{"compound": "prereaction complex for the ligand exchange ScBr3(g) + SiH(CH3)3(g) → ScHBr2(g) + SiBr(CH3)3(g)", "system": "total electron spin 0", "method": "ωB97X-D3(BJ)", "Sc-Br distance (bond that the reaction breaks) [Å]": 2.44, "Sc-Br Mayer bond order (bond that the reaction breaks)": 1.02, "Si-H distance (bond that the reaction breaks) [Å]": 1.53, "Si-H Mayer bond order (bond that the reaction breaks)": 0.63, "Sc-H distance (bond that the reaction forms) [Å]": 1.98, "Sc-H Mayer bond order (bond that the reaction forms)": 0.31}
{"compound": "titanium interstitial in amorphous LaAlO3", "system": "charge state q = +4, arithmetic mean over cells", "method": "DD-PBE0 on r²SCAN geometries", "remark": "not checked against measurements; a learned potential made the glass; a lower path may be missing", "barrier to migrate 10 Å from its lowest site [eV]": 4.24}
{"compound": "amorphous In-Ga-Zn oxide (In:Ga:Zn = 2:1:2)", "system": "In atom (neighbours O at 2.03, 2.07, 2.08 and 2.11 Å; nearest metal Ga at 3.32 Å; 2.54 Å from the defect) at interstitial H (charge +1; as a hydroxyl; nearest metals In at 2.5 Å, In at 2.5 Å, In at 2.7 Å, Zn at 3.0 Å and In at 3.3 Å)", "method": "r²SCAN ΔSCF", "remark": "not checked against measurements; a learned potential made the glass; without the cell's charged background, about 0.2 eV higher per unit of positive charge", "core-level In 3d binding-energy shift (relative to its element's mean in the defect-free film) [eV]": 0.63}
{"compound": "hydrolytic ring opening of the silicon nitride model cluster Si(NH2)2NH(SiH2NH) at the Si–N bond of Si(NH2)2-NH with H3PO4 assistance in aqueous solution", "system": "with 3 extra explicit water molecules and 1 M etchant, via an associative route", "method": "ωB97M-V/SMD//B3LYP-D4", "remark": "this method missed its lab check", "Gibbs energy of the reactant complex relative to the separated reactants (25 °C) [kJ/mol]": -1.3, "Gibbs energy of the first transition state relative to the separated reactants (Si-O forms, 25 °C) [kJ/mol]": 7.9, "Gibbs energy of the first intermediate relative to the separated reactants (adduct, 25 °C) [kJ/mol]": 0.8, "Gibbs energy of the second intermediate relative to the separated reactants (adduct, 25 °C) [kJ/mol]": -26.6, "Gibbs energy of the third transition state relative to the separated reactants (H transfer, 25 °C) [kJ/mol]": -25.1, "Gibbs energy of the third intermediate relative to the separated reactants (adduct, 25 °C) [kJ/mol]": -54.4}
{"compound": "reaction ZrI4* + Al* → ZrI3* + AlI* on Al-terminated D023-ZrAl3(110)", "method": "RPBE//rev-vdW-DF2", "remark": "this method puts whole depositions too far uphill", "reaction energy (each species adsorbed separately) [eV]": 0.23}
{"compound": "*CH2CHCCH → *CHCHCCH + *H on NiAl(100) (Al-terminated)", "method": "rev-vdW-DF2", "remark": "not checked against measurements", "reaction energy (each species adsorbed separately) [eV]": 0.05}
{"compound": "O diffusion along the Σ7 (321)[-111] symmetric tilt grain boundary in bcc Mo", "method": "PBEsol", "remark": "the same calculation in r2SCAN missed its lab check", "migration barrier of the interstitial O (along [-111]) [eV]": 0.48, "migration barrier of the interstitial O (along [1-45]) [eV]": 2.52}
{"compound": "transition state of the gas-phase protolysis InCp + PH3 → In(PH2) + CpH", "system": "singlet pathway", "method": "ωB97X-D3(BJ)", "H-C distance (forming bond) [Å]": 1.42, "H-C Mayer bond order (forming bond)": 0.42}
{"compound": "Si-O bond-breaking step in wet etching of Ga silicate by aqueous HF2⁻ (cluster model SiF3-OGa(OH)2(H2O))", "system": "with 3 extra explicit water molecules and 1 M etchant, via an associative route", "method": "LC-ωPBE-D3(BJ)/SMD//B3LYP-D4", "remark": "this method missed its lab check; the metal has fewer neighbors than in many solids, so may react far more easily than its film; the metal may hold too few waters; forms with a further bridge, which can be much lower, were left out", "Gibbs energy barrier at 25 °C (largest rise from the reactants or any minimum reached first) [kJ/mol]": 49.6, "log10 of the Eyring rate per bond in s⁻¹ (25 °C, 1 mol/L of etchant)": 4.1}
{"compound": "non-crystalline HfO2 layer over a non-crystalline InGaZn4O7 underlayer", "system": "model's 4 O atoms bonded to three Hf and one Zn in the amorphous HfO2 in a stack", "method": "PBEsol on HSE06 geometries", "remark": "atoms' shifts narrowly missed their lab check; one small model of the interface", "mean initial-state O 1s binding-energy shift (relative to the mean line inside the amorphous HfO2) [eV]": 0.14, "lowest initial-state O 1s binding-energy shift (relative to the mean line inside the amorphous HfO2) [eV]": 0.04, "highest initial-state O 1s binding-energy shift (relative to the mean line inside the amorphous HfO2) [eV]": 0.29}
{"compound": "hydrogen-terminated silicon (110) surface (one H per topmost atom) after uptake of 0.8 HCl per square nanometer", "system": "recoil ejection of SiCl from the surface, COM kick to SiCl along the outward normal, E_recoil = 10.49 eV, 3 Si-Si bonds to slab, group's Si at depth 2.59 Å from topmost atom, A_cell = 1.25 nm², T = 0 K, one run", "method": "r²SCAN molecular dynamics", "magnetic moment within the SiCl's atomic spheres (at 120.4 fs) [μB]": 0.22, "magnetic moment within the SiCl's atomic spheres (at 182 fs) [μB]": 0.32}
{"compound": "fluorinated monoclinic ZrO2(-111) surface at a F coverage of 18.0 nm⁻²", "system": "reaction ZrBr4* → Zr vacancy + ZrBr4(g) at a top Zr atom (originally bonded to 6 F; already out on the surface, 6.4 Å from its lattice site), on a reconstructed surface, cell area 1.33 nm²", "method": "r²SCAN+rVV10", "remark": "not checked against measurements; a state may be metastable; the surface has many rebuilt forms, and lower ones may exist; the surface is metastable, as it has a lower form", "desorption energy of the etch product [eV]": 2.22}
{"compound": "O interstitial near the amorphous HfO2/amorphous Al2O3 interface", "system": "z = 4.9 Å into a-Al2O3 (z = 0 at interface 1), bonding neighbors: q = 0, 2 Al + 1 O, and q = -2, 3 Al", "method": "TASK", "remark": "one site in one model; the defect moves or rebonds away from this site; not converged with the cell's size; its depth differs with its charge; the same calculation in HSE06 missed its lab check", "transition level above valence band of amorphous HfO2 (0/-2) [eV]": 1.37}
{"compound": "V_Ge near the HfO2/Ge(001) interface", "system": "on the Ge side, 1.8 Å from interface 1 (HfO2 on the top (001) face of Ge), site with 4 Ge nearest neighbors", "method": "HSE06", "remark": "one site in one model; the defect moves or rebonds away from this site", "net spin moment (charge state +2) [μB]": 0.00, "shortest distance across the vacancy, Ge-Ge (charge state +2) [Å]": 3.38}
{"compound": "NH3-assisted Si-Ge hydrolysis step in aqueous etching of SiGe (modeled by the Si(OH)3-GeH3 cluster)", "system": "with 3 extra explicit water molecules and 1 M etchant, via an associative route", "method": "ωB97M-V/SMD//B3LYP-D4", "remark": "this method missed its lab check", "Gibbs energy of the reactant complex relative to the separated reactants (25 °C) [kJ/mol]": 14.4, "Gibbs energy of the first transition state relative to the separated reactants (Si-O forms, 25 °C) [kJ/mol]": 58.2, "Gibbs energy of the first intermediate relative to the separated reactants (adduct, 25 °C) [kJ/mol]": 53.9, "Gibbs energy of the second intermediate relative to the separated reactants (adduct, 25 °C) [kJ/mol]": 41.7, "Gibbs energy of the third intermediate relative to the separated reactants (with the bond broken and a new group on the center, 25 °C) [kJ/mol]": -4.7, "Gibbs energy of the fourth transition state relative to the separated reactants (H transfer, 25 °C) [kJ/mol]": 10.4}
{"compound": "Ti(N(CH3)2)2Cl2 adsorbed on Si-terminated C54-TiSi2(111) precovered with 5.1 I per nm²", "system": "lateral cell area: 1.36 nm²", "method": "RPBE//rev-vdW-DF2", "remark": "the same calculation in rev-vdW-DF2 missed its lab check on clean surfaces", "adsorption energy (negative if bound) [eV]": 0.78}